HSE06 hybrid DFT gives the magnesium-vacancy pair (MgTi–VO) in rutile titania (remark: sensitive to the host's soft mode; the host may rearrange around Mg_Ti–v_O(+2)) a binding energy (positive if they attract) (Mg_Ti(0) + v_O(+2) → Mg_Ti–v_O(+2)) of 0.63 eV.
HSE06 hybrid DFT gives the chlorine-zinc pair (ClO–ZnCu) in cuprite (copper(I) oxide) a binding energy (positive if they attract) (Fermi level at mid-gap) of 0.51 eV and a binding energy (positive if they attract) (between neutral defects) of 1.25 eV.